compound, system, functional, remark, "ICOHP_avg,before of retained Au–Au back bonds for surface Au that ends up bonded to 1 added H [eV]", final-state average ICOHP of the unbroken back bonds to Au of surface Au atoms having 1 added H neighbors [eV]
"Au(100) surface carrying 23.8 adsorbed hydrogen atoms per nm², with no termination before adsorption", cell area 1.34 nm², r2SCAN+rVV10, "a rebuilt layer, which a real surface needn't reach; from a provisional projection", -0.65, -0.63